DFT results

compound & space group & theory & remark & enthalpy of mixing ΔH$_{mix}$ from the Pm$\bar{3}$n end members Fe$_{3}$Ge and Mo$_{3}$Ge [meV atom⁻¹] \\
\hline
Fe$_{3}$Mo$_{3}$Ge$_{2}$ & R32 & DFT-HSE06 & doubtful & 269.8 \\